{"formula": "unsupported 6-cation-layer (010) slab cleaved from ferroelectric o-ZrO2 (Pca21)", "case": "top and bottom surfaces each with 2 adsorbed H2O per 27 Å² cell, polar direction c", "xc": "r2SCAN+rVV10", "remark": "not checked against measurements", "surface relaxation of the metal-layer spacing d_1,2 compared with the bulk crystal (first layer outermost, mean of both surfaces) [%]": -1.5, "surface relaxation of the metal-layer spacing d_2,3 compared with the bulk crystal (first layer outermost, mean of both surfaces) [%]": 0.1, "surface relaxation of the metal-layer spacing d_3,4 compared with the bulk crystal (first layer outermost, mean of both surfaces) [%]": -0.4}
{"formula": "substrate-free HfO2 film 12 cation layers thick, cut parallel to the (-101) plane of the monoclinic P21/c crystal", "case": "clean surface", "xc": "r2SCAN+rVV10", "remark": "this method missed its lab check", "surface relaxation of the metal-layer spacing d_1,2 compared with the bulk crystal (first layer outermost, mean of both surfaces) [%]": -9.0, "surface relaxation of the metal-layer spacing d_2,3 compared with the bulk crystal (first layer outermost, mean of both surfaces) [%]": -0.8, "surface relaxation of the metal-layer spacing d_3,4 compared with the bulk crystal (first layer outermost, mean of both surfaces) [%]": 0.9, "surface relaxation of the metal-layer spacing d_4,5 compared with the bulk crystal (first layer outermost, mean of both surfaces) [%]": -0.6, "surface relaxation of the metal-layer spacing d_5,6 compared with the bulk crystal (first layer outermost, mean of both surfaces) [%]": -0.1, "surface relaxation of the metal-layer spacing d_6,7 compared with the bulk crystal (first layer outermost, mean of both surfaces) [%]": 0.1}
{"formula": "antipolar Pbca Hf0.5Zr0.5O2 (100) slab in vacuum (2 cation layers)", "case": "Miller indices referred to a 10.0 × 5.2 × 5.1 Å cell, alternating Hf and Zr planes, clean surface", "xc": "r2SCAN+rVV10", "remark": "this method missed its lab check", "surface relaxation of the metal-layer spacing d_1,2 compared with the bulk crystal (first layer outermost, mean of both surfaces) [%]": -7.0}